Computed values

The Al<sub>Fe</sub> defect in bcc Fe (sublattice concentration 1/32) was studied in r2SCAN, where its DOS near E<sub>F</sub> (about ±0.4 eV) equals 0.733 states/eV per atom, its spin polarisation near the Fermi level equals -34.45 %, its total spin magnetic moment of the cell equals 77.52 μB and its largest on-site spin moment equals 2.597 μB.
The V<sub>Al</sub><sup>0</sup> defect (site 1 of 5) in tetragonal Al<sub>7</sub>Ba<sub>2</sub>Mg in #115 (30-atom supercell) was studied in HSE06, where its DOS near E<sub>F</sub> (about ±0.4 eV) equals 0.330 states/eV per atom.
A neutral rhodium antisite on the magnesium site in MgHfRh4Zn2 in P4/mmm, tetragonal (32-atom supercell) was studied in LDA, where its DOS near E<sub>F</sub> (about ±0.4 eV) equals 0.538 states/eV per atom.
As substituting for In in InBi in P4/nmm (1 in 16) was studied in HSEsol, where its DOS near E<sub>F</sub> (about ±0.4 eV) equals 0.301 states/eV per atom.
Within AM05, MAX-phase CGaMo<sub>2</sub> is found to have a DOS near E<sub>F</sub> (about ±0.4 eV) of 0.586 states/eV per atom.
Within r2SCAN+rVV10, the Zn<sub>Mg</sub> defect (next to 3 Ni and 5 Rh) in rhombohedral Mg<sub>4</sub>NiRh<sub>3</sub> in #166 (sublattice concentration 1/16) is found to have a DOS near E<sub>F</sub> (about ±0.4 eV) of 0.504 states/eV per atom.
Within r2SCAN, BaPt3 in C2/m is found to have a DOS near E<sub>F</sub> (about ±0.4 eV) of 0.530 states/eV per atom.
Within AM05, tetragonal BCoNY in #129 is found to have a DOS near E<sub>F</sub> (about ±0.4 eV) of 0.357 states/eV per atom.
Within PBEsol, the V<sub>C</sub><sup>0</sup> defect in tetragonal BiCCaLa<sub>2</sub> in #123 (30-atom supercell) is found to have a DOS near E<sub>F</sub> (about ±0.4 eV) of 0.708 states/eV per atom.
The Ca<sub>Mg</sub><sup>0</sup> defect in tetragonal CaMgSn<sub>6</sub> in #123 (32-atom supercell) was studied in HSE06, where its DOS near E<sub>F</sub> (about ±0.4 eV) equals 0.380 states/eV per atom.
The V<sub>O</sub><sup>0</sup> defect in hexagonal OSc<sub>3</sub>Zn in #176 (30-atom supercell) was studied in HSE06, where its DOS near E<sub>F</sub> (about ±0.4 eV) equals 0.722 states/eV per atom.
Within PBEsol, the W<sub>Al</sub><sup>0</sup> defect in trigonal AlMo<sub>3</sub>N<sub>6</sub>W<sub>2</sub> in #156 (48-atom supercell) is found to have a DOS near E<sub>F</sub> (about ±0.4 eV) of 0.543 states/eV per atom.
Within HSE06, the Cu<sub>Ni</sub> defect (site 2 of 3) in monoclinic Ni<sub>7</sub>Pt<sub>5</sub> in #12 (sublattice concentration 1/21) is found to have a DOS near E<sub>F</sub> (about ±0.4 eV) of 0.297 states/eV per atom, a spin polarisation near the Fermi level of -23.25 %, a total spin magnetic moment of the cell of 24.6 μB and a largest on-site spin moment of 1.219 μB.
monoclinic Cu<sub>7</sub>GaPt<sub>8</sub> in #12 (intermediate defect pair) was studied in PBEsol, where its DOS near E<sub>F</sub> (about ±0.4 eV) equals 0.478 states/eV per atom.
Within r2SCAN, the V<sub>P</sub><sup>0</sup> defect (next to 5 Co and 1 Ni) in monoclinic Co<sub>3</sub>NiP<sub>4</sub> in #6 (32-atom supercell) is found to have a DOS near E<sub>F</sub> (about ±0.4 eV) of 0.459 states/eV per atom.
Within LDA, tetragonal Rh<sub>4</sub>SiSnZn<sub>2</sub> in #123 is found to have a DOS near E<sub>F</sub> (about ±0.4 eV) of 0.329 states/eV per atom.